[HSE06+D3(BJ)] VNb2WSe8 [Pmm2] (remark: doubtful): spin polarisation near the Fermi level = -16.96 %
[DFT-PBEsol] CeYLi4In2 [P4/mmm]: spin polarisation near the Fermi level = 80.03 %
[DFT (LDA)] Hf2Ir2Co2ZnIn [P-4m2]: spin polarisation near the Fermi level = 30.54 %
[DFT-r2SCAN] AcFeO6Cl [P312]: spin polarisation near the Fermi level = -98.33 %, largest spin moment on one atom = 1.738 μB
[DFT-PBEsol] Co3Zn4 [R-3m]: spin polarisation near the Fermi level = -55.29 %, largest spin moment on one atom = 1.634 μB, Poisson's ratio (Hill average) = 0.402, longitudinal speed of sound in a polycrystal = 4.654 km/s, transverse speed of sound in a polycrystal = 1.885 km/s, elastic Debye temperature = 277.8 K
[DFT-PBEsol] Sr2RhCoN [P4/mmm]: spin polarisation near the Fermi level = -68.72 %, shear modulus (Hill average) = 35.66 GPa, Young's modulus (Hill average) = 91.54 GPa, elastic constant C11 = 112.7 GPa, elastic constant C12 = 21.85 GPa, elastic constant C13 = 31.18 GPa
[WC] VCrMnGe [F-43m], -1.2% uniaxial strain along [110] (remark: doubtful: differences from other cells or methods may come from unequal k-meshes, smearings or other settings): spin polarisation near the Fermi level = -60.20 %, largest spin moment on one atom = 1.214 μB, magnetocrystalline anisotropy (positive for an easy axis) = -0.002 meV/atom, magnetocrystalline anisotropy per volume (positive for an easy axis) = -0.026 MJ/m³
[optB88-vdW] V2CoNiSi2 [P-4m2], (001) biaxial strain, ε = -1% (remark: doubtful): spin polarisation near the Fermi level = 35.76 %
[DFT (LDA)] Hf2VS6 [R-3], at 3 GPa: spin polarisation near the Fermi level = 89.41 %, largest spin moment on one atom = 0.936 μB
[TPSS] Sc4IrCo [P4/mmm]: spin polarisation near the Fermi level = 11.59 %, largest spin moment on one atom = 0.885 μB
[DFT-HSE06] CoNi3 [P-6m2], (0001) biaxial strain, ε = +1.5%: spin polarisation near the Fermi level = -54.24 %, largest spin moment on one atom = 2.155 μB; vs measured: unstrained CoNi3 (Fm-3m): ordered moment 1.9 μB (for Co, neutron diffraction)
[rVV10] Nb3VS6Se2 [P3m1] (remark: doubtful: a missing or small moment may come from starting with too little spin, or none): spin polarisation near the Fermi level = -4.33 %
[vdW-DF] BaSrFe2O6 [P4/mmm], +4.5% shear strain between [001] and [100] (remark: doubtful): spin polarisation near the Fermi level = -24.63 %
[DFT-PBEsol] Au5CoNi2 [I4/mmm], cell parameters taken from Ir5CoNi2: spin polarisation near the Fermi level = -65.35 %, largest spin moment on one atom = 1.512 μB, magnetocrystalline anisotropy (positive for an easy axis) = 0.018 meV/atom, magnetocrystalline anisotropy per volume (positive for an easy axis) = 0.229 MJ/m³, orbital moment of the most magnetic element = 0.080 μB
[vdW-DF2] KPrS2 [R-3m], (0001) biaxial strain, ε = -0.8%: spin polarisation near the Fermi level = 100 %, largest spin moment on one atom = 1.925 μB
[DFT-r2SCAN] Hf3FeIr2 [P4/mmm], (001) biaxial strain, ε = +1.2%: spin polarisation near the Fermi level = 15.24 %, largest spin moment on one atom = 1.718 μB, energy relative to the unstrained cell = 4.892 meV/atom, mean in-plane stress, positive in tension = 3.225 GPa
[DFT-PBEsol] Mg5Pd4Fe [P4/mmm]: spin polarisation near the Fermi level = -28.86 %, largest spin moment on one atom = 2.372 μB
[OFR2] FeIr3 [P63/mmc] (remark: not the ground state): spin polarisation near the Fermi level = 52.09 %, largest spin moment on one atom = 2.711 μB
[r2SCAN+D3(BJ)] FeCl2F6 [R-3]: spin polarisation near the Fermi level = 99.99 %, largest spin moment on one atom = 2.493 μB
[DFT-r2SCAN] cerium(III) oxide [P-3m1]: spin polarisation near the Fermi level = 99.96 %, largest spin moment on one atom = 0.929 μB
[rev-vdW-DF2] V2Sn3S6Se4 [P3m1], uniaxial ε_[11-20] = +3%, ε_⊥ = 0: spin polarisation near the Fermi level = 69.04 %, largest spin moment on one atom = 1.249 μB, energy relative to the unstrained cell = 5.884 meV/atom, uniaxial stress, positive in tension = 2.775 GPa
[DFT-PBEsol] Cr5Fe [Cmmm]: spin polarisation near the Fermi level = 40.77 %, shear modulus (Hill average) = 123.0 GPa, Young's modulus (Hill average) = 319.8 GPa, Poisson's ratio (Hill average) = 0.300, longitudinal speed of sound in a polycrystal = 7.378 km/s, transverse speed of sound in a polycrystal = 3.944 km/s
[DFT-PBEsol] Mo4GaTe4Se4 [F-43m], (001) biaxial strain, ε = -0.75% (remark: doubtful: the smearing may have much effect on the result): spin polarisation near the Fermi level = -5.24 %, largest spin moment on one atom = 0.134 μB
[DFT-HSE06] NpCo2Ge2 [I4/mmm]: spin polarisation near the Fermi level = 44.96 %, largest spin moment on one atom = 3.419 μB